First-principles data

Compound	Space group	Method	Lowest zone-centre optic mode frequency (negative when imaginary) [cm^-1]
magnesium indium oxide (MgIn3O)	Pm-3m	PBEsol	-104.1